According to DFT-PBEsol, Au2Ga (I4/mmm, tetragonal) has a B_0 of 129 GPa.
At the rev-vdW-DF2 level, fluorite-type SnO2 shows a B_0 of 173 GPa. As measured, SnO2 (P42/mnm) has a bulk modulus of 205 GPa.
According to PET-MAD-S 1.6 (machine-learned potential), Zr2CuP2 (P63/mmc) has a B_0 of 141 GPa.
At the PET-OMAD-S (machine-learned potential) level, Sr2Li2BiSbTe6 (Pm) (1 + 1 superlattice) shows a B_0 of 31 GPa.